DFT results

1. Pd3As5Br21 [P-1]: HSE06 theoretical Eg (direct) 2.37 eV
2. AgSi2AsS6 [C2/c]: HSE06 theoretical Eg (direct) 1.68 eV